First-principles data

Calculations on HgOS (P1) with r²SCAN+rVV10 yield a ρ of 7.18 g/cc, a decomposition energy ΔEd (compound minus competing phases) of 32 meV atom⁻¹ and a cohesive energy of 2.96 eV/atom.
With r²SCAN+U, we obtain for Fe8CuBa7As16O44 (Pm) a ρ of 4.58 g/cc and a decomposition energy ΔEd (compound minus competing phases) of 17 meV atom⁻¹.
Calculations on Pt6Ni3Co2 (I4/mmm) with DFT-PBEsol yield a ρ of 16.88 g/cc, a decomposition energy ΔEd (compound minus competing phases) of 8 meV atom⁻¹ and a density of states at the Fermi level of 1.26 per eV per atom.
With DFT-r2SCAN, we obtain for NiPd2Si3 (Pnma) (no spin) a ρ of 7.10 g/cc, a cohesive energy of 4.95 eV/atom and a density of states at the Fermi level of 0.263 per eV per atom.
Calculations on TiLuGd2O5N (Cmc21) with DFT-r2SCAN yield a formation energy per atom of -3.34 eV/atom.
With HSEsol, we obtain for Cd2HgMgS4 (I-42m) a formation energy per atom of -0.84 eV/atom.
Calculations on AlLa2O3N (I4mm) with DFT-r2SCAN yield a shear elastic modulus of 99 GPa and a Young modulus of 252 GPa.
Calculations on Ag4TiGe3Te8 (R-3m) with DFT-r2SCAN yield a ρ of 7.03 g/cc, a decomposition energy ΔEd (compound minus competing phases) of 72 meV atom⁻¹, a cohesive energy of 3.03 eV/atom and a density of states at the Fermi level of 0.38 per eV per atom.
Calculations on Pb4Pt3Ir (P21/m) with DFT-r2SCAN yield a formation energy per atom of -0.19 eV/atom.
Calculations on InSbO4 (P21/c) with the study of doping limits (r²SCAN, against HSE06's band edges) yield a p-type doping limit above the VBM of 1.73 eV and an n-type Fermi-level pinning position below the conduction band edge of -1.30 eV.
With DFT-r2SCAN, we obtain for RuY2 (Pnnm) a shear elastic modulus of 23 GPa and a Young modulus of 61 GPa.
Calculations on GaCuBaNa2Si3 (Pmn21) with DFT-r2SCAN yield a shear elastic modulus of 23 GPa and a Young modulus of 57 GPa.
With DFT-r2SCAN, we obtain for Cr2La3N6 (I4/mmm) an atomic volume of 13.5 Å3/atom.
With r²SCAN+rVV10, we obtain for CdSnAs2 (P2/m) a total magnetic moment per atom of 0.00 μB/atom.
With DFT-r2SCAN, we obtain for Tb4Ru7Si6 (Im-3m) a shear elastic modulus of 85 GPa and a Young modulus of 215 GPa.
With DFT-r2SCAN, we obtain for the (101) surface of ZrWMn (Imma) a work function φ of 3.20 eV.
Calculations on Al2OTe2 (P-3m1) with r²SCAN+rVV10 yield a ρ of 3.97 g/cc, a decomposition energy ΔEd (compound minus competing phases) of 142 meV atom⁻¹ and a cohesive energy of 4.40 eV/atom.
Calculations on AlMnZr (Cmcm) with DFT-r2SCAN yield an atomic volume of 17.3 Å3/atom.
With DFT-r2SCAN, we obtain for SnCu2K2O4 (C2/c) an atomic volume of 19.7 Å3/atom.
Calculations on Ga2AgHf7 (P4/mmm) with DFT-r2SCAN yield an atomic volume of 19.6 Å3/atom.
Calculations on Bi2Ba8O11 (100) (P21/c) with DFT-r2SCAN yield a r2SCAN-calculated hydrogen adsorption energy ΔE_H of 0.34 eV.
With DFT-r2SCAN, we obtain for Al2InAs3 (Cmc21) a smallest principal value of the conduction-band effective mass tensor of 0.18 m0, a largest principal value of the conduction-band effective mass tensor of 0.20 m0, a splitting between the lowest and next conduction bands at the conduction band minimum of 0.05 eV, a minimum energy separation to the next conduction band for states near the CBM of 0.01 eV, an energy separation between the CBM and the opposite-spin conduction band edge of 0.00 eV and a hole effective mass in the lightest direction of 0.65 m0.
With DFT-r2SCAN, we obtain for cubic ZrO2 (Fm-3m) a total magnetic moment per atom of 0.00 μB/atom.
Calculations on Cd2Ir3Sc4 (I4/mmm) with DFT-r2SCAN yield an atomic volume of 18.3 Å3/atom.
Calculations on GaBe2PN4 (Pnma) with derived from a search for surface states (r²SCAN) yield a fraction of the bulk semilocal band gap retained at the surface of 93 %.
Calculations on Be6BPO4N4 (P-42m) with r²SCAN+rVV10 yield a shear elastic modulus of 204 GPa and a Young modulus of 482 GPa.
With DFT-r2SCAN, we obtain for KLi3Ba2Y2ZrO9 (C2221) a ρ of 4.84 g/cc, a decomposition energy ΔEd (compound minus competing phases) of 32 meV atom⁻¹ and a cohesive energy of 5.72 eV/atom.
Calculations on TaRhO4 (I41md) (start: r²SCAN) with G₀W₀@r²SCAN yield a lowest direct QP gap from one-shot GW starting from r2SCAN of 2.28 eV and a minimum direct gap minus fundamental gap from G0W0 on top of r2SCAN of 0.03 eV.
With DFT-r2SCAN, we obtain for GaCo3Sc2 (10-11) (P63/mmc) a specific surface energy of 1.95 J/m².
With RPBE, we obtain for PtNi (111) (Fd-3m) an E_ads(H) from RPBE of -0.48 eV, a DFT-RPBE OH adsorption energy of -0.05 eV and a difference in adsorption energy (H minus OH) calculated with the RPBE functional of -0.43 eV.
Calculations on NbZn2Al (P42/mmc) with DFT-r2SCAN yield a formation energy per atom of -0.33 eV/atom.
With DFT-r2SCAN, we obtain for Al2TaTi2C2 (R-3m) a bulk modulus K of 154 GPa.